DFT results

Boltzmann transport with scattering in proportion to the density of states (r²SCAN's bands fitted to HSE06's, with spin-orbit coupling) gives ZnGaAlGeN₄ (No. 7) a Seebeck coefficient with 10²¹ holes per cm³ at 600 K, with scattering in proportion to the density of states of 113 μV/K.